Simulation summary

Q: What does r2SCAN+U give for AmCe$_6$O$_{12}$ (R$\bar{3}$, No. 148)?
A: The calculated E$_{gap}$ is 0.00 eV.

Task: estimate the DFT-r2SCAN result for CoTa$_5$ (C2/m, No. 12).
Answer: elastic stiffness constant C$_{11}$ 291 GPa, elastic stiffness constant C$_{12}$ 173 GPa, elastic stiffness constant C$_{13}$ 142 GPa, elastic stiffness constant C$_{22}$ 291 GPa, elastic stiffness constant C$_{23}$ 144 GPa and elastic stiffness constant C$_{33}$ 324 GPa

Q: What does r2SCAN+rVV10 shifted to the HSE06 gap give for TlUH2Br8 (P-1)?
A: The refractive index n (λ → ∞) is 1.92, the ε$_∞$ is 3.68, the n at 589 nm is 2.00, the birefringence in the long-wavelength limit is 0.084, the 589 nm birefringence is 0.095 and the photon energy at which the direct absorption coefficient reaches 1 μm⁻¹ is 3.16 eV.

Task: estimate the DFT-r2SCAN result for B$_4$Ba$_2$Rh$_5$ (Fmmm, No. 69).
Answer: mean imaginary part of the interband dielectric function from 800 to 2500 nm 26

Task: estimate the DFT-r2SCAN result for Co$_2$IrPt (R$\bar{3}$m, No. 166).
Answer: imaginary part of the interband dielectric function at 3 eV 16 and imaginary part of the interband dielectric function at 5 eV 6.7

Q: What does r2SCAN+rVV10 give for La$_3$MgO (Pmmm, No. 47)?
A: The elastic stiffness constant C$_{11}$ is 79.5 GPa, the elastic stiffness constant C$_{12}$ is 35.6 GPa, the elastic stiffness constant C$_{13}$ is 21.5 GPa, the elastic stiffness constant C$_{22}$ is 99.1 GPa, the elastic stiffness constant C$_{23}$ is 26.7 GPa and the elastic stiffness constant C$_{33}$ is 75.0 GPa.

Task: estimate the DFT-r2SCAN result for PRh$_5$Ti (P4/mmm, No. 123).
Answer: NN Rh–P separation 2.37 Å, nearest-neighbour Rh–Rh distance 2.71 Å and NN Ti–Rh separation 2.71 Å

Task: estimate the DFT-r2SCAN result for BaCu$_2$F$_8$ (C2, No. 5).
Answer: bulk/shear modulus ratio 1.88, longitudinal acoustic velocity 3.55 km/s, v$_t$ 1.98 km/s, mean sound speed 2.20 km/s, Debye temperature θ$_D$ 266 K and κ$_L$,min 0.69 W/(m·K)